Computed values

At the r2SCAN+rVV10+SOC level, AuAg (Pmma) shows a DOS near EF (about ±0.2 eV) of 0.258 states/eV per atom and a Fermi velocity averaged over the Fermi surface of 12.12 10⁵ m/s.
According to vdW-DF, a neutral O interstitial in Y4Si3 (I-43d) (28-atom cell, Si-rich) (remark: doubtful: it includes the strain energy of another functional's geometry) has a formation energy of -3.8 eV.
At the GAM level, lutetium substituting for yttrium in double perovskite YBa₂SbO₆ (1 in 4) (remark: doubtful: it includes the strain energy of another functional's geometry) shows a substitutional energy of 0.2 eV.
At the DFT-PBEsol level, a (110) film of AlMg₂Ca₃ (about 11 Å thick) shows a DOS near EF (about ±0.2 eV) of 0.847 states/eV per atom.